Calculations on Mg in place of one Si atom in the top plane of the Si/Ti-terminated Ti5Si3(0001) surface (Mg relaxes off the site) with rev-vdW-DF2 (remark: this method missed its lab check on pure metals; not fully relaxed) yield a substitution energy (Mg taken from solid Mg, Si returned to solid Si) of 1.73 eV.